DFT results

* HfVCr [Imma, #74]: r2SCAN net spin moment 0.00 Bohr magnetons per atom
* technetium tetrachloride [Pbca, #61]: r²SCAN+rVV10 net spin moment 0.00 Bohr magnetons per atom
* PbFeIn₂O₆ [R3, #146]: r²SCAN+U net spin moment 0.41 Bohr magnetons per atom
* NaAgMoBr₆ [P3̄1c, #163]: r²SCAN+U+rVV10 net spin moment 0.22 Bohr magnetons per atom
* Cr₃NbS₈ [R3̄m, #166]: r2SCAN net spin moment 0.59 Bohr magnetons per atom
* Cu₃Ti₂Ta₂O₁₂ [C2/m, #12]: r²SCAN+U net spin moment 0.00 Bohr magnetons per atom
* Ra₄ZrRu₃O₁₂ [R3̄m, #166]: r2SCAN net spin moment 0.00 Bohr magnetons per atom
* Ba2MnUTe5 [Cmc21]: r²SCAN+rVV10 net spin moment 0.78 Bohr magnetons per atom
* LiCaCd₂F₈ [Pmmm, #47]: r2SCAN net spin moment 0.08 Bohr magnetons per atom
* C11H15CrN2O10 [C2/c]: r²SCAN+rVV10 net spin moment 0.00 Bohr magnetons per atom
* TaVRu₂ [P4/mmm, #123]: r2SCAN net spin moment 0.00 Bohr magnetons per atom
* BaMg₄Mn₆O₁₅ [Im3̄m, #229]: r²SCAN+U net spin moment 0.85 Bohr magnetons per atom